Computed values

Br at a vacancy trap on the Co sublattice of cubic CoAl (Pm-3m) (Br coordination: 8 Al + 6 Co) was studied in r2SCAN (remark: run without spin, though r2SCAN would give the crystal moments), where its energy quantum of the softest of the three localised bromine vibrations with the host held fixed equals 19 meV, its second-lowest of the three local vibrational mode energies of Br (host atoms fixed) equals 19 meV and its highest vibrational mode energy ħω of Br (host atoms fixed) equals 19 meV. Within r2SCAN, a bromine interstitial in cubic IrAl (Pm-3m) (lowest-energy site, Br coordinated by 2 Al and 4 Ir) (remark: the real crystal is probably full of vacancies, unlike this ideal one) is found to have an energy quantum of the softest of the three localised bromine vibrations with the host held fixed of 28 meV, a second-lowest of the three local vibrational mode energies of Br (host atoms fixed) of 32 meV and a highest vibrational mode energy ħω of Br (host atoms fixed) of 42 meV.